DFT results

[r²SCAN] RbLiZnBr4 (I-4): crystal density = 3.41 g/cm3, cohesive energy = 2.84 eV/atom
[r²SCAN] CoHf4P (P4/nbm, tetragonal): E_f = -0.64 eV/atom
[PBEsol+DMFT at 600 K with a fixed double counting] NiCo5 (P-3m1, trigonal), double counting: fixed, kelvin: 600: spectral weight on magnetic ions normalised to the total at the poorer edge of the DMFT energy gap, assigned 0 if there is no gap or a broad band sets it = 0.0 %, mean persistent Co moment (DMFT) = 1.2 μB
[r²SCAN] MnVB2 (Amm2, orthorhombic): largest atom-resolved magnetic moment = 2.40 μB, net magnetization = 0.70 T, modulus of the electron spin polarization P(EF) = 25 %, E(lowest non-FM order) − E(FM) = 4 meV per magnetic atom
[r²SCAN] Hf2Np2Ba3O13 (I4/mmm, tetragonal): calculated min. direct gap = 1.67 eV
[r²SCAN] K3Nb3O12B2 (P-62m, hexagonal): E_f = -2.75 eV/atom
[r²SCAN] Cr2O2(CO3) (C2/c): E_f = -2.00 eV/atom
[r²SCAN] AlInCu2S4 (I-4, tetragonal): crystal density = 4.18 g/cm3, energy relative to competing phases = 5 meV atom⁻¹, cohesive energy = 4.00 eV/atom
[GGA-PBEsol] Ti4Nb13 (I4/m): calculated band-gap energy = 0.00 eV
[PBEsol+Gutzwiller] PbNi2Ca (P4mm, tetragonal): ratio of the Gutzwiller effective mass to the band mass = 1.05, T-linear electronic heat capacity coefficient per formula unit within the Gutzwiller approximation (GA) = 5.7 mJ/(mol K²), Gutzwiller rms local moment √⟨m_z²⟩ at the most magnetic site = 0.88 μB
[PBEsol+U+V (U and V by linear response)] MnTeO3 (Cc, monoclinic), element: Mn: maximum local magnetic moment (PBEsol+U+V) = 4.18 μB
[r²SCAN] CuMn3BaAs3 (Cmmm, orthorhombic): largest atom-resolved magnetic moment = 3.95 μB, net magnetization = 0.00 T, E(lowest non-FM order) − E(FM) = -364 meV per magnetic atom